1. Ni$_{8}$Ge$_{3}$Si$_{5}$ in Cm, -2.4% uniaxial strain along [010]: LDA electronic DOS in a window of about ±0.4 eV centered on the Fermi energy 0.297 states/eV per atom
2. molybdenum tungsten aluminum nitride (MoWAl$_{2}$N$_{4}$) in P3m1, -1.5% uniaxial strain along [0001]: PBEsol electronic DOS in a window of about ±0.4 eV centered on the Fermi energy 0.590 states/eV per atom, E(ε) − E(0) 3.591 meV atom⁻¹, uniaxial normal stress (compression negative) -6.355 GPa